DFT results

formula  symmetry  method  result  lab value
C<sub>3</sub>H<sub>6</sub>N<sub>8</sub>O<sub>3</sub>  P2<sub>1</sub>/c  r²SCAN+rVV10  calculated smallest valence-to-conduction band separation at the same k-point 2.80 eV  -
zinc aluminum telluride  I-4  GW (G0W0@r²SCAN)  calculated smallest valence-to-conduction band separation at the same k-point 3.03 eV; Z<sub>VBM</sub> 0.78; quasiparticle renormalization factor Z at the CBM 0.80; calculated band-gap energy (incl. SOC) 2.68 eV; calculated E<sub>g</sub>^dir (with SOC) 2.77 eV  -
VRuCaO6  No. 163  r2SCAN  calculated smallest valence-to-conduction band separation at the same k-point 1.21 eV  -
Fr<sub>2</sub>PoCl<sub>6</sub>  Fm-3m  HSE06  calculated smallest valence-to-conduction band separation at the same k-point 4.30 eV; calculated band-gap energy (incl. SOC) 2.97 eV; calculated E<sub>g</sub>^dir (with SOC) 3.29 eV  -
K2Co(C2O4)2·6H2O  P21/c  HSE06  calculated smallest valence-to-conduction band separation at the same k-point 4.51 eV  -
Sr(SeH)Br  C2/m  HSE06  calculated smallest valence-to-conduction band separation at the same k-point 4.33 eV; calculated band-gap energy (incl. SOC) 4.28 eV  -
alumina  R3m  HSE06  calculated smallest valence-to-conduction band separation at the same k-point 6.04 eV; calculated band-gap energy (incl. SOC) 6.04 eV  Al2O3 (phase not stated): band gap 8.7 eV (approximate value); Al2O3 (sapphire, R-3c): band gap 9.0 eV (300 K)
InVSbO<sub>6</sub>  C2/c  r²SCAN+U  calculated smallest valence-to-conduction band separation at the same k-point 1.20 eV; calculated band-gap energy (incl. SOC) 1.10 eV  -
Na<sub>5</sub>LiBr<sub>6</sub>  C2/m  HSE06  calculated smallest valence-to-conduction band separation at the same k-point 5.57 eV; calculated band-gap energy (incl. SOC) 5.38 eV; calculated E<sub>g</sub>^dir (with SOC) 5.38 eV  -
UMoO5  C2/c  HSE06  calculated smallest valence-to-conduction band separation at the same k-point 0.75 eV  -
Tl2UO2F4  C2/m  HSE06  calculated smallest valence-to-conduction band separation at the same k-point 3.97 eV; calculated band-gap energy (incl. SOC) 3.81 eV; calculated E<sub>g</sub>^dir (with SOC) 3.81 eV  -
Rb<sub>4</sub>H<sub>2</sub>S  I4<sub>1</sub>/amd  HSE06  calculated smallest valence-to-conduction band separation at the same k-point 3.98 eV; calculated band-gap energy (incl. SOC) 3.98 eV  -
Tl7SbSe6  R3  r²SCAN+rVV10  calculated smallest valence-to-conduction band separation at the same k-point 0.79 eV; calculated band-gap energy (incl. SOC) 0.52 eV  -
C<sub>7</sub>H<sub>5</sub>Br<sub>2</sub>NS  P2<sub>1</sub>/c  HSE06  calculated smallest valence-to-conduction band separation at the same k-point 3.82 eV; calculated band-gap energy (incl. SOC) 3.81 eV  -
yttrium chloride  C2/m  HSE06  calculated smallest valence-to-conduction band separation at the same k-point 6.03 eV; calculated band-gap energy (incl. SOC) 5.90 eV  -
K2Zn2SbAs  P-6m2  HSE06  calculated smallest valence-to-conduction band separation at the same k-point 0.42 eV; calculated band-gap energy (incl. SOC) 0.21 eV; calculated E<sub>g</sub>^dir (with SOC) 0.21 eV  -